DFT-r2SCAN gives Cd4ZnTe5 [No. 44] (biaxial ε∥ = -1%, (001) plane) an energy relative to the unstrained cell of 1.052 meV/atom and a mean in-plane stress, positive in tension of -0.459 GPa.
DFT-PBE gives MgCdZnO3 [No. 44] (under uniaxial strain of +3% in the [100] direction, other dimensions fixed) an energy relative to the unstrained cell of 6.144 meV/atom and a uniaxial stress, positive in tension of 4.952 GPa.
PET-MAD-S 1.6 (machine-learned potential) gives HfSiO4 [No. 166] (biaxial ε∥ = -0.75%, (0001) plane) an energy relative to the unstrained cell of 0.991 meV/atom and a mean in-plane stress, positive in tension of -0.927 GPa.
PET-OMAD-S (machine-learned potential) gives Ba2ZrTiO6 [No. 123] (under uniaxial strain of +1.6% in the [001] direction, other dimensions fixed) an energy relative to the unstrained cell of 3.062 meV/atom and a uniaxial stress, positive in tension of 4.404 GPa.
rSCAN gives Al5P3As2 [No. 119] (biaxial ε∥ = -0.75%, (110) plane) an energy relative to the unstrained cell of 1.022 meV/atom and a mean in-plane stress, positive in tension of -1.012 GPa.
SevenNet-0 (machine-learned potential) gives Ga3AlN4 [No. 8] (under uniaxial strain of +1.5% in the [001] direction) an energy relative to the unstrained cell of 1.995 meV/atom and a uniaxial stress, positive in tension of 3.743 GPa.
PET-MAD-S 1.6+D3(BJ) (machine-learned potential) predicts that MgCdW2O8 [No. 3] (under uniaxial strain of +2.4% in the [001] direction) has an energy relative to the unstrained cell of 3.884 meV/atom and a uniaxial stress, positive in tension of 4.450 GPa.
DFT-r2SCAN predicts that a 2D sheet of GaSe (εxx = +1%, other strain components zero, x ∥ shortest lattice vector) has an energy relative to the unstrained cell of 0.612 meV/atom and a uniaxial stress, positive in tension of 0.801 N/m.
DFT-PBE predicts that Mg2CdZnS4 [I-42m] (-2.4% biaxial strain in the (001) plane) has an energy relative to the unstrained cell of 5.346 meV/atom and a mean in-plane stress, positive in tension of -1.532 GPa.
PET-MAD-S 1.6 (machine-learned potential) predicts that InAlP2 [No. 115] (+1.6% (001) biaxial strain, out-of-plane dimension fixed) has an energy relative to the unstrained cell of 5.680 meV/atom and a mean in-plane stress, positive in tension of 2.401 GPa.
SevenNet-l3i5 (machine-learned potential) gives Ag3Cu9Sn4 [No. 6] (under uniaxial strain of +4.5% in the [001] direction, other dimensions fixed) an energy relative to the unstrained cell of 9.879 meV/atom and a uniaxial stress, positive in tension of 4.152 GPa.
MEAM (force field) gives Fe5Co2MnNi2 [No. 123] (under uniaxial strain of -3% in the [100] direction) an energy relative to the unstrained cell of 1.942 meV/atom and a uniaxial stress, positive in tension of -1.838 GPa.